Within r2SCAN-D4//ωB97X-D3(BJ), gaseous TaI (name: tantalum monoiodide) (remark: not checked against measurements; a ground state's spin is unsure) is found to have an IP_vert of 7.00 eV and an adiabatic ionization potential of 6.95 eV.

An O atom (bonded to 1 Ga and 2 Zn; 3.65 Å from the defect) at an O vacancy (charge 0; the missing O was bonded to 1 In and 2 Ga; nearest metals Ga at 1.5 Å, Ga at 1.7 Å, In at 2.4 Å, In at 3.2 Å and Ga at 3.6 Å) in amorphous phase of InGaZnO₄ (3 K/ps quench) was studied in r²SCAN (remark: not checked against measurements; a learned potential made the glass; with the core hole its sign may differ), where its initial-state oxygen 1s core-electron binding energy minus its mean value in the film without defects equals -0.03 eV and its O 1s binding energy shift without final-state effects, relative to the same atom in the absence of the defect equals -0.11 eV.

Within ωB97M-V//r2SCAN+rVV10, HfCl₄/Si(111)-(2×2) adatom/rest-atom reconstruction (bare) (coverage 0.65 per nm², reacted: split into HfCl3 (on Si) and Cl (on Si), 1 Hf-Cl bond opened) (remark: the same calculation in r2SCAN+rVV10 missed its lab check; other products may be lower) is found to have a reactive chemisorption energy, gas-phase reference (negative = exothermic) of -1.85 eV.

Within r2SCAN molecular dynamics, one impact of a neutral 15 eV Ar atom on clean monoclinic HfO₂(1̄11) surface (incident along the normal, on a line that passes 0.80 Å from O 1.2 Å below the top and 1.59 Å from Hf 1.2 Å below the top, slab at 0 K, depths below the host's highest atom, negative above it) (remark: the total energy wasn't well conserved; one trajectory, not a mean) is found to have a slab kinetic energy at 1.3 fs of 0.00 eV, a slab kinetic energy at 8.9 fs of 0.00 eV, a slab kinetic energy at 16.6 fs of 0.00 eV, a slab kinetic energy at 24.3 fs of 0.04 eV, a slab kinetic energy at 32.9 fs of 1.11 eV and a slab kinetic energy at 41.6 fs of 4.56 eV.

Within PBE0-D3(BJ)//ωB97X-D3(BJ), the gas-phase ion-pair formation e⁻ + Ti(NMe2)(OH)3 → Ti(OH)3⁺ + NMe2⁻ + e⁻ (remark: not checked against measurements) is found to have a thermochemical threshold at 0 K of 9.87 eV.

An O atom (neighbours In at 2.13 Å (which has 6 O), In at 2.15 Å (6 O), In at 2.16 Å (6 O), Zn at 2.28 Å (3 O); 3.62 Å from the defect) at an O vacancy (charge 0; the missing O was bonded to 1 In and 3 Zn; nearest metals Zn at 1.7 Å, Zn at 1.9 Å, In at 2.2 Å, Zn at 2.4 Å and Zn at 3.1 Å) in amorphous In-Zn-O with In:Zn = 1:3 was studied in HSE06 on r2SCAN geometries (remark: such values missed their lab check; a learned potential made the glass; it may ionize in a larger cell), where its nuclear quadrupole coupling constant C_Q of ¹⁷O equals 3.71 MHz and its quadrupole asymmetry parameter η equals 0.41.

a neutral Cd atom interacting with a neutral Pt atom in vacuum (lowest electronic state found, relative to the separate atoms) was studied in scalar-relativistic Hartree-Fock (remark: not checked against measurements; lacks spin-orbit coupling, which matters here), where its potential energy of interaction with the atoms 1.1 Å apart equals 192.9 eV, its potential energy of interaction with the atoms 1.2 Å apart equals 127.0 eV, its potential energy of interaction with the atoms 1.3 Å apart equals 83.85 eV, its potential energy of interaction with the atoms 1.4 Å apart equals 55.64 eV, its potential energy of interaction with the atoms 1.5 Å apart equals 36.80 eV and its potential energy of interaction with the atoms 1.6 Å apart equals 24.21 eV.

Zr on Ta(100) in pseudomorphic registry (2 monolayers) was studied in r2SCAN+rVV10, where its work function Φ equals 3.97 eV, its nearest-neighbor distance from the first layer to substrate Ta equals 3.02 Å, its Bader charge per atom in the first layer equals 0.63 e, its magnitude of the Hirshfeld spin population N↑ − N↓ per atom in the top layer equals 0.58 μB and its first moment of the top layer's d-projected DOS relative to EF equals 1.48 eV.

a 3-layer stack of BN in Ab Bc Ab stacking (sites lettered from the bottom, anions in capitals, in an applied vertical field D/ε0, positive upward, atoms held fixed) was studied in LDA (remark: not checked against measurements), where its theoretical energy band gap for an external field strength of -2 V/nm equals 3.961 eV, its theoretical energy band gap for an external field strength of -1 V/nm equals 4.109 eV, its theoretical energy band gap for an external field strength of -0.4 V/nm equals 4.187 eV, its theoretical energy band gap for an external field strength of 0 V/nm equals 4.226 eV, its theoretical energy band gap for an external field strength of 0.4 V/nm equals 4.187 eV and its theoretical energy band gap for an external field strength of 1 V/nm equals 4.109 eV.

Within ωB97X-D3(BJ), the gas-phase protolysis HfCl4 + HCOOH → Hf(HCOO)Cl3 + HCl is found to have a reaction entropy change ΔS at 298 K and a pressure of 1 bar of -8.8 J/(mol K) and a zero-point vibrational energy contribution to the heat of reaction of -11.6 kJ mol⁻¹.

The Mnᵢ defect in zinc blende Si₀.₅Ge₀.₅ (an ordered alloy, in its lowest form at each charge) was studied in HSE06 (remark: not checked against measurements), where its lowest diagonal component of the elastic dipole tensor in its principal axes, for charge state +1 and a Fermi level at the valence band edge (positive if it swells the crystal) equals 4.1 eV, its intermediate principal double-force moment of the defect (elastic dipole, positive = expansive), charge +1, Fermi level at the top of the valence band equals 5.6 eV and its P1 in the +1 charge state for EF = Ev (elastic dipole principal values ordered P1 ≥ P2 ≥ P3, positive for dilatation of the crystal) equals 5.6 eV.

cyclo-CH₂CH₂CH₂CH₂CH₂ adsorbed on Cu(111) was studied in r2SCAN+rVV10//rev-vdW-DF2 (remark: the same calculation in rev-vdW-DF2 missed its lab check on binding energies), where its ΔG of adsorption at 200 °C and a pressure of 10 Pa, harmonic adsorbate model equals 0.54 eV, its ΔG of adsorption at 300 °C and a pressure of 10 Pa, harmonic adsorbate model equals 0.76 eV and its ΔG of adsorption at 400 °C and a pressure of 10 Pa, harmonic adsorbate model equals 0.99 eV.

Within rev-vdW-DF2//r2SCAN+rVV10, the etch step (*N)2(*NH)SiF + HF(g) + NH3(g) → (*N)2SiF2···*NH2 + NH3(g) (HF adding across the Si-N back bond (to *NH), with NH3 as the proton's relay) on β-Si₃N₄(0001) (F: 6.0 nm⁻², NH: 6.0 nm⁻²) (1.50 nm² cell) (remark: r2SCAN+rVV10 missed its lab check on barriers) is found to have an Ea (from the adsorbed state) of 1.19 eV, a ΔE‡ measured from the separated reactants of 0.01 eV, an E(TS) − E(adsorbed products) of 0.23 eV and an overall activation barrier including desorption (largest uphill energy difference from any state to a later one) of 1.41 eV.

The reaction P (adatom) + Ge (top layer) → P (top layer) + Ge (adatom) (incorporation of an adatom) on clean (001) surface of germanium with 2×1 periodicity (2.56 nm² cell) was studied in r2SCAN+rVV10, where its average bond length between the P adatom and the host atoms equals 2.36 Å and its mean phosphorus–host bond length with phosphorus in the outermost layer equals 2.39 Å.

Within r2SCAN+rVV10, the reaction Ru(tmm)(CO)3 → Ru(tmm)(CO)2* + CO* (Ru(tmm)(CO)3 = tricarbonyl(trimethylenemethane)ruthenium) at a full inhibitor layer of butanethiol (bound by BuSH → C4H9S* + H*; 5.1 per nm²), less one molecule per cell, on clean (001) surface of C54-TiSi₂ (1.57 nm² cell) (remark: not checked against measurements; from a constrained structure, not a true saddle; the slab has a lower form) is found to have a transition-state energy referenced to the reactants at infinite separation of 0.89 eV, an activation barrier relative to the adsorbed state of 1.37 eV and a ΔE‡ shift of the TS level by the inhibitor (inhibited − uninhibited, best site on each) of 3.28 eV.

The Al_{B} defect in cubic BAs (neutral, 1e20 defects/cm³) was studied in HSE06 (partly with r2SCAN force constants) + T-matrix and Boltzmann transport (remark: the same calculation in r2SCAN missed its lab check), where its lattice thermal conductivity (LTC) at T = 200 K equals 273 W/m-K, its lattice thermal conductivity (LTC) at T = 400 K equals 167 W/m-K and its lattice thermal conductivity (LTC) at T = 600 K equals 130 W/m-K.